{"formula": "single Nb adatom on bare CoSi2(111), ending in a Si-Co-Si trilayer", "xc": "r²SCAN+rVV10", "d_TS(ad–Co), shortest, lowest-barrier hop [angstrom]": 2.18, "adatom z coordinate at the saddle point of the easiest hop, with the clean surface's topmost atom at z = 0 [angstrom]": 1.35, "net atomic charge from Bader analysis at the saddle of the easiest hop [e]": 0.83, "abs(m_s) of the adatom from Hirshfeld partitioning, saddle point of the lowest-barrier hop [Bohr magnetons]": 0.77}